We ran DFT (r2SCAN) on Ti5NbRh6 in No. 71 and found that its hyperbolic window width is 0.00 eV and its mean imaginary part of the interband dielectric function from 800 to 2500 nm is 48.